DFT results

mBEEF run on PbClI in P4/nmm, (100) facet, film thickness 11.8 Å finished: EA = 4.11 eV
PBEsol+D3(BJ) run on ordered HgS₀.₅Te₀.₅ in I4̄2d, (110) facet, film thickness 4.4 Å finished: EA = 3.79 eV
HSE06 run on MnTa₂F₁₂ (manganese tantalum fluoride) in P1̄, two-dimensional (2D) nanosheet, 2 layers thick finished: EA = 3.60 eV
r2SCAN run on InGa4As2Sb3 in I-4m2, (100) surface, 4.3 Å film finished: EA = 4.04 eV
r2SCAN run on TaMoReS₆ (tantalum molybdenum rhenium sulfide), neutral S vacancy (VS) (next to 1 Re and 2 Ta) in a sheet, supercell size: 27 atoms finished: EA = 4.75 eV
PBEsol run on CuSO4, N substituting for O (1-fold site) in a sheet, 1 in 16 (remark: not the ground state; doubtful) finished: EA = 7.15 eV
HSE12s run on BeZnS2 in Pmn21, (100) surface, 10.8 Å film finished: EA = 2.85 eV
PBEsol run on In₅AlAs₆ (indium aluminum arsenide) in P31m, (101̄0) facet, film thickness 12.7 Å finished: EA = 4.14 eV